Computed values

Calculations on the H interstitial adjacent to F substituting for O (Hᵢ–F_{O}) in HfZrO₄ in Pc, #7 (polar orthorhombic phase, Hf and Zr in alternate (001) planes, charge -1, spin 1/2, on the O site with 1 Hf and 2 Zr at a mean 2.11 Å, about C1 symmetry, nucleus: Zr with 1 H at 2.04 Å, 6 O at 2.06 to 2.55 Å and 1 F at 2.50 Å, 3.51 Å from the atom with the most spin) with HSE06 (remark: not checked against measurements; this charge is never the stable one) yield a quadrupolar coupling constant of ⁹¹Zr of 32.1 MHz and a quadrupolar asymmetry parameter η_Q of 0.69.

With transition-state theory on r2SCAN+rVV10, we obtain for the reaction N-H* + Si2H6 → N-SiH3* + SiH4 (first ligand exchange) on β-Si₃N₄(0001) with mixed NH₂ (6.0 per nm²) and NH (6.0 per nm²) termination (1.50 nm² cell) (remark: this method missed its lab check on barriers) a log₁₀ of the first-order rate constant for reaction from the adsorbed state, in s⁻¹, at 300 °C of 1.4 and a log₁₀ of the first-order rate constant for reaction from the adsorbed state, in s⁻¹, at 400 °C of 3.0.

With r2SCAN+rVV10, we obtain for the W(110)/wz-Al₀.₇₅Sc₀.₂₅N(0001)/W(110) heterostructure under short-circuit conditions (8 cation planes thick, ordered alloy with zigzag chains of the rarer cation, bcc W strained to fit the film, abrupt single-domain model, planes counted from the interface that the polarization points away from) (remark: not checked against measurements; the electrode is strained by up to 6.7%) a mean QTAIM charge of the cations in cation plane 1 of 2.23 e, a mean QTAIM charge of the cations in cation plane 2 of 2.26 e, a mean QTAIM charge of the cations in cation plane 3 of 2.26 e, a mean QTAIM charge of the cations in cation plane 4 of 2.26 e, a mean QTAIM charge of the cations in cation plane 5 of 2.26 e and a mean QTAIM charge of the cations in cation plane 6 of 2.26 e.

With r2SCAN-D4/SMD//B3LYP-D4, we obtain for H₂SO₄-assisted hydrolysis of the Si–O bond in the SiO₂ cluster model Si(OH)₂F-OSiH₃ in aqueous solution (3 further explicit waters, etchant at 1 mol/L, its parts already together, an alternative to the lowest path found, associative path) (remark: this method missed its lab check) a Δ‡G at 25 °C (greatest increase from the reactants or any preceding local minimum) of 62.1 kJ mol⁻¹.

Calculations on the H interstitial (Hᵢ) in C in Fd-3m, #227 with DD-RSH-CAM (remark: not checked against measurements) yield a full width at half maximum of the emission band at room temperature for electron capture at charge +1 of 0.88 eV.

Calculations on the reaction O-[C4H12NSi]* + HfCp(OMe)3 → O-Hf(C5H5)(OMe)2* + [C4H12NSi]OMe (HfCp(OMe)3 = (cyclopentadienyl)trimethoxohafnium) at a full inhibitor layer of bis(dimethylamino)dimethylsilane (bound by SiMe2(NMe2)2 + H* → SiC4H12N* + C2H7N; 2.1 per nm²) on amorphous SiO2 with 4.1 OH per nm² (1.45 nm² cell, gas at 10 Pa) with transition-state theory on optB88-vdW//r2SCAN+rVV10 (remark: not checked against measurements; an unconfirmed saddle; one patch of a glass that a learned potential made; the separated products may be too high; the slab has a lower form; with estimated vibrations) yield a log10 of the net turnover frequency in s⁻¹ at 150 °C, neglecting competing reactions of -15.1, a log10 of the net turnover frequency in s⁻¹ at 250 °C, neglecting competing reactions of -13.4 and a log10 of the net turnover frequency in s⁻¹ at 350 °C, neglecting competing reactions of -12.2.

Calculations on the aqueous cleavage of the Si-H bond of Si(SiH3)3-H (a cluster model of silicon) by HF with H3O⁺ (3 further explicit waters, etchant at 1 mol/L, its parts already together, direct path with no adduct) with ωB97M-V/SMD//B3LYP-D4 (remark: this method missed its lab check) yield an electronic energy of the reactant complex relative to the isolated reactants of -20.0 kJ mol⁻¹, an electronic energy of the transition state relative to the separated reactants (Si-F forms, Si-H breaks and 3 H transfers) of 58.1 kJ/mol and a ΔE_el(separated reactants → product complex) of -56.4 kJ mol⁻¹.

Calculations on an In atom (bonded to 6 O at 2.12 to 2.27 Å) in amorphous indium zinc oxide with an atomic In:Zn ratio of 1:5 (defect-free, quenched sample 2) with r²SCAN (remark: such values missed their lab check, which had only other elements; a learned potential made the glass) yield a QCC C_Q for In-115 of 90 MHz and a η_Q of 0.57.